Compound & Symmetry & Case & Method & Remark & Result \\
\hline
RhPt3 & Pmmm & - & DFT (r2SCAN) & - & mean atomic volume 14.9 Å³/atom \\
AlIn3Se4 & Pm-3m & - & PET-OMat-S (machine-learned potential) & - & bulk modulus B0 62 GPa \\
AgAlO2 & P63/mmc & +3% uniaxial strain along [0001] & DFT-PBEsol & - & total (electronic + ionic) dielectric constant 11.0 \\
Cd6S2SeTe3 & P3m1 & - & DFT (LDA) & - & computed energy gap 0.00 eV \\
Sc4As3Se & Cmmm & - & DFT (r2SCAN) & - & mass per unit volume 4.905 g/cm3; nearest-neighbor distance averaged over all atoms 2.715 Å; a-axis lattice constant 7.744 Å; b 10.94 Å; c-axis length 3.866 Å; average distance from the Se site to its 6 nearest neighbors 2.776 Å \\
DyCoSi3 & I4mm & - & DFT (r2SCAN) & - & electronic density of states near the Fermi level (within about 0.2 eV) 0.849 states/eV per atom; spin polarization ratio near the Fermi energy -68.97 %; highest spin moment of any atom 4.688 μ_B \\
Sc4SnO8 & C2/m & - & DFT-PBEsol & doubtful & average electron effective mass 0.95 m_0 \\
BaPtO3 & P63mc & - & DFT (r2SCAN) & - & orientationally averaged electronic relative permittivity εr,∞ 4.690; n∞ (orientational average) 2.166; double refraction (ne − no) 0.553 \\
LaNiAl2 & Cmcm & - & vdW-DF-C09 & - & formation enthalpy -0.55 eV/atom \\
YLuO3 & Pnma & +3% biaxial strain in the (001) plane & DFT (r2SCAN) & - & computed energy gap 4.80 eV \\
hexagonal VSi2 & - & -1% biaxial strain in the (11-20) plane & DFT-PBEsol & without LO-TO splitting & ω_max(Γ) 444 cm-1 \\
L12 TiPt3 & - & on the lattice of HfPt3 & PBEsol+DMFT & - & computed energy gap 0.00 eV \\